DFT results

Task: estimate the r²SCANh result for Fr2SiS3 in C2/m.
Answer: calculated Eg 3.5 eV

Q: What does HSE06 hybrid DFT give for La(CN2)Cl in P2_1/m?
A: The calculated lowest direct bandgap is 5.05 eV.

Experimentally, NbTe2 (hexagonal) has a density of 7.6 g/cm³ (298 K).
Task: estimate the r²SCAN+D4 result for 1T-NbTe2 in P-3m1.
Answer: crystallographic density Dx 7.01 g/cm³ and density of states at the Fermi energy 0.663 per eV per atom

Task: estimate the HSE06 hybrid DFT result for ordered Ba0.5Sr0.5HfO3 in P4_2/mcm.
Answer: calculated lowest direct bandgap 5.50 eV

Q: What does r2SCAN meta-GGA give for Mn9Al in Pmc2_1?
A: The volume per atom is 15 Å^3/atom.

Task: estimate the r²SCAN+U result for Fe9Si3O16 in Pm.
Answer: formation energy per atom -2.0 eV per atom

Q: What does r2SCAN meta-GGA give for RaBa2Sb2 in P-3m1?
A: The volume per atom is 46 Å^3/atom.

Task: estimate the r2SCAN meta-GGA result for Y4AsP2 in C2/c.
Answer: volume per atom 26 Å^3/atom